| compound | symmetry | system | theory | remark | result |
|---|---|---|---|---|---|
| Hf2Se3S | #164 | - | HSE06+D3(BJ) | doubtful: it includes the strain energy of another functional's geometry | mixing energy relative to HfS2 and HfSe2 in the P-3m1 structure 3.702 meV/atom |
| SrC6 | #166 | - | PET-OMat-S (machine-learned potential) | - | frequency of the lowest Γ-point optical mode (negative values denote imaginary frequencies) 142.5 cm^-1 |
| Ge3Si2C | #156 | +1.6% biaxial strain in the (11-20) plane | PBEsol | - | N(E) within ~0.2 eV of E_F 0.098 states/eV per atom; strain energy 5.787 meV/atom; mean in-plane stress (negative in compression) 3.128 GPa |
| Cu2GaAsSe4 | #121 | - | PBEsol | - | formation energy -0.19 eV/atom |